DFT results

Q: What does r2SCAN give for Ga2BP3 in Imm2?
A: The volume is 17.0 Å³ per atom.

Q: What does HSE06 give for CsPdBr3 in C2/m?
A: The volume is 39.8 Å³ per atom.

Task: estimate the SOGGA result for Ta3W2Ni in P4/mmm.
Answer: volume 15.7 Å³ per atom

Q: What does vdW-DF3-opt2 give for TaRuRhAl in I-4m2?
A: The volume is 14.8 Å³ per atom.

Task: estimate the PBEsol result for InAuSb2 in Pmm2.
Answer: volume 24.4 Å³ per atom

Q: What does PET-OMAD-S (machine-learned potential) give for Ti6PdSn in Pm-3?
A: The volume is 16.3 Å³ per atom.

Q: What does PBEsol give for NbFeIrNi in P2/m?
A: The volume is 13.0 Å³ per atom.

Task: estimate the r2SCAN result for Sn5GeSe6 in C2/m.
Answer: volume 26.5 Å³ per atom

Task: estimate the SevenNet-l3i5+D3(BJ) (machine-learned potential) result for Al2Ti4O11 in P-1.
Answer: volume 13.4 Å³ per atom

Task: estimate the EAM (force field) result for TiNi4 in I4/m.
Answer: volume 11.9 Å³ per atom

Task: estimate the r²SCAN+D3(BJ)-ATM+SOC result for Ti3NbC3N in Amm2.
Answer: volume 10.2 Å³ per atom

Q: What does MACE-MPA-0 (machine-learned potential) give for ZnInGaTe4 in I-4?
A: The volume is 33.2 Å³ per atom.